First-principles data

Task: estimate the LDA result for ZnAu₃ (R-3m).
Answer: density 17.10 g/cm³, mean distance to the nearest neighbour 2.705 Å, lattice constant a 2.874 Å, lattice constant c 26.71 Å and mean distance from the Au site to its 12 nearest neighbours 2.848 Å

Task: estimate the PBEsol+D3 result for Hg₂SSe (P-4m2) (-0.5% biaxial strain in the (001) plane).
Answer: volume 26 Å³/atom